Calculations on gaseous La(NEtMe)2(OH)⁺ (doublet, cation of: bis(ethylmethylamido)(hydroxo)lanthanum) with ωB97X-D3(BJ) yield a shortest central atom–ligand distance d(La–N) of 2.228 Å, a maximum La–N distance (central atom to ligand) of 2.594 Å, a d(La–O) of 2.130 Å, a N–La–N angle of 94 °, a narrowest N–La–O angle of 99 ° and a maximum N-La-O angle of 108 °.